Calculated properties

crystal & symmetry & case & method & remark & result \\
\hline
orthorhombic Zr2Ni2In & Cmmm & (110) slab, 3.8 Å slab & LDA & - & WF 3.8 eV \\
monoclinic Sc6GeTe4S & C2/m & - & GGA-PBEsol & - & vL (polycrystal) 4.874 km/s; speed of sound (shear waves, polycrystal) 2.776 km/s; Debye characteristic temperature from elastic data 325.2 K \\
cubic Li4HF3 & Pm-3m & neutral point defect v(F), supercell of 32 atoms & LDA & - & cell spin magnetic moment 1 μ_B; largest atomic spin magnetic moment 0.029 μ_B \\
tetragonal Mo3Si4 & I4/mmm & neutral point defect v(Mo) (14-fold site), supercell of 35 atoms & r²SCAN+SOC & - & density of states N(E) averaged over approximately EF ± 0.4 eV 0.271 states/eV per atom \\
L10 TaIr & - & - & r²SCAN & - & density of states N(E) averaged over approximately EF ± 0.4 eV 0.710 states/eV per atom \\
monoclinic Ag3CdHg2P3S12 & C2 & - & GGA-PBEsol & - & E_mix (ref. AgHgPS4 and AgCdPS4, both I-4) -0.070 meV/atom \\
WMo8 & I4/mmm & (101) surface, 8.9 Å film & optPBE-vdW & doubtful: it includes the strain energy of another functional's geometry & E_surf 3.3 J m⁻² \\
trigonal nickel perrhenate & P-3m1 & isolated sheet, 1-layer-thick film & vdW-DF2 & doubtful & average electron effective mass 4.18 m_0 \\
orthorhombic MgPt3O6 & Cmmm & point defect Ca(Mg), sublattice concentration 1/6 & PET-OMat-S+D3(BJ) (machine-learned potential) & - & energy of substitution -1.0 eV \\
monoclinic NbTi3O8 & Cm & neutral point defect v(O) (site 3 of 8), supercell of 36 atoms & HSE & - & density of states N(E) averaged over approximately EF ± 0.4 eV 0.260 states/eV per atom \\
scheelite-type yttrium orthovanadate & - & (101) slab, 9.1 Å slab & HSE & - & E_surf 0.9 J m⁻² \\
tetragonal Ga4AlP4As & I-4m2 & (100) slab, 7.8 Å slab & r²SCAN & - & EA 4.1 eV \\
cubic Nb4SbSe8 & F-43m & (001) slab, 10.6 Å slab & HISS & - & density of states N(E) averaged over approximately EF ± 0.2 eV 0.247 states/eV per atom \\
In3S4 & I41/amd & Ti substituting for In (4-fold site), 1 in 12 & HSE & - & cell spin magnetic moment 2.422 μ_B; largest atomic spin magnetic moment 1.457 μ_B \\
NaLiSeO4 & I-4 & (100) surface, 10.5 Å film & HSE & - & computed lowest direct band-gap energy E_dir 5.920 eV \\
double perovskite La2ZnPtO6 & - & (010) slab, 11.4 Å slab & r²SCAN & - & E_surf 1.5 J m⁻² \\
tetragonal Cs2OsCl5Br & I4mm & - & GGA-PBEsol & - & density of states N(E) averaged over approximately EF ± 0.4 eV 0.459 states/eV per atom; spin polarization near EF -87.43 %; largest atomic spin magnetic moment 1.221 μ_B \\
hexagonal Zr2N2Se & P63/mmc & (10-11) slab, 12.2 Å slab & r²SCAN+rVV10 & - & computed lowest direct band-gap energy E_dir 1.409 eV \\
cubic BAs & F-43m & Co substituting for B, 1 in 27 & r²SCAN+rVV10 & - & energy of substitution 2.0 eV \\
beta-PbO2 & P42/mnm & (100) surface, 12.5 Å film & N12 & - & ionization potential (IP) 7.6 eV \\
tetragonal TaNbC2 & I41/amd & (101) slab, 11.9 Å slab & HSE & - & WF 3.7 eV \\
tetragonal CdZnSi2As4 & I-4 & point defect Ag(Cd), sublattice concentration 1/5 & optB88-vdW & - & computed largest gap near EF 0.683 eV; computed electronic gap between occupied and empty levels 0.000 eV \\
InAl4Sb5 & I-4m2 & neutral Sb vacancy (site 3 of 3), 30-atom cell, from the pure elements & r²SCAN & - & energy of formation 4.0 eV \\
trigonal MnFe & P-3m1 & - & WC & doubtful: it includes the strain energy of another functional's geometry & formation energy from the elements 0.1 eV atom⁻¹ \\